Cd3Sn2Se2Te3 in C2/m | MS-PBEl (remark: doubtful: it includes the strain energy of another functional's geometry) | E_f -0.30 eV/atom
Zn4GeSb3 in Pm-3m | PET-OMAD-S (machine-learned potential) (remark: without LO-TO splitting) | highest Γ-point phonon frequency 167 cm^-1
tetragonal Ag2CuNTe4 in I-42m | WC (remark: doubtful: it includes the strain energy of another functional's geometry) | relative energy vs. I-4 ordering 48.26 meV per atom
hexagonal TlCoCl3 in P6_3/mmc, ↑↑↓↓ spin order | AM05 | largest atomic spin magnetic moment 2.367 μB | total energy relative to the calculation initialised with parallel magnetic moments 32.20 meV per Co atom
tetragonal MgCu2F8 in I422 | AK13 | reflectivity at 589 nm 12.47 % | n(589 nm) 1.848 | extinction coefficient at 589 nm 0.578 | n(193 nm) 0.756 | extinction coefficient at 193 nm 0.023
triclinic HfZr2S5Te in P1, P1-type order, 56% pairs of dissimilar atoms | HSE06+D3 | relative energy vs. the P1 ordering with 67% heteroatomic pairs 0.012 meV per atom
Ru4NiRh3Co6 in Pm | GGA-PBEsol | magnetic moment per atom 0.81 μ_B/atom
C4Cl3CoO4Si in R3, at 3 GPa | HSE06+D3 | volume strain εV -17.77 %
tetragonal Fe6SnSi in P4/mmm, FM ordering | LDA (VWN) | mean density of states in a window of roughly ±0.2 eV centred on EF 0.863 states/eV per atom | degree of spin polarisation around EF -24.99 % | largest atomic spin magnetic moment 2.565 μB
rhombohedral LaPb2BiO6 in R-3 | GGA-PBEsol | cell volume per atom 16.4 Å3/atom
cubic PbTe in Pm-3m | r²SCAN | reflectivity at 589 nm 60.36 % | n(589 nm) 5.612 | extinction coefficient at 589 nm 3.593 | n(193 nm) 0.914 | extinction coefficient at 193 nm 2.033 [measured: PbTe (Fm-3m): refractive index 5.5 (at 10600 nm, 298 K)]
trigonal Ti3VS6Se2 in P3m1, cell parameters taken from W3VS6Se2 | HSEsol | largest atomic spin magnetic moment 1.085 μB
trigonal In2AlN3 in P-3m1 | PET-OMAD-S (machine-learned potential) | E_f -0.24 eV/atom
orthorhombic VNi3Se4 in Imm2 | PBEsol+DMFT | largest persistent d-electron local moment in the paramagnet 1.150 μB | largest instantaneous d-electron local moment 2.132 μB | mass enhancement m*/m 1.792
tetragonal LaRuGe3 in I4mm, cell parameters taken from LaFeGe3 | optB88-vdW | mean density of states in a window of roughly ±0.2 eV centred on EF 0.384 states/eV per atom
orthorhombic Ga2SiSe in Aem2 | r²SCAN | E_f -0.28 eV/atom
orthorhombic CaPd5AlGa in Cmcm | OFR2 | calculated energy band gap 0.00 eV
tetragonal Rb2AgHoF6 in I4/m | SevenNet-l3i5 (machine-learned potential) | E_f -3.02 eV/atom
rhombohedral Sr4Se3 in R-3m | rev-vdW-DF2 | cell volume per atom 34.1 Å3/atom
tetragonal Ca2CrO3Cl in P4/nmm | r2SCAN+rVV10 | magnetic moment per atom 0.43 μ_B/atom
orthorhombic Ti4MoSi3 in Cmmm | LDA | mean density of states in a window of roughly ±0.2 eV centred on EF 0.907 states/eV per atom
cubic Sr2ZrTiO6 in Fm-3m | HSE06+BSE | binding energy of the lowest zero-momentum exciton 0.579 eV | BSE refractive index at 589 nm 2.280
tetragonal CaHfNb2O8 in I-4m2 | MACE-MPA-0 (machine-learned potential) | stiffness matrix element C11 216.9 GPa | stiffness matrix element C12 72.88 GPa | stiffness matrix element C13 87.18 GPa | stiffness matrix element C33 273.6 GPa | stiffness matrix element C44 -78.75 GPa
triclinic C4H6Cl10Sn4 in P-1 | HSE06+D3 | calculated direct band gap 4.114 eV